1. isolated Hf atom on free-standing monolayer h-BN with a tetravacancy (one N and its 3 neighbours removed) whose 6 rim sites are occupied by O, at the first-order saddle point of the penetration path: r²SCAN+rVV10 distance from the sheet's mid-plane 0.02 Å, net atomic charge of Hf from Bader analysis 0.74 e, Hirshfeld spin moment of Hf 1.95 μ_B, M_tot 2 μ_B, shortest hafnium–oxygen distance 2.40 Å, shortest hafnium–boron distance 2.79 Å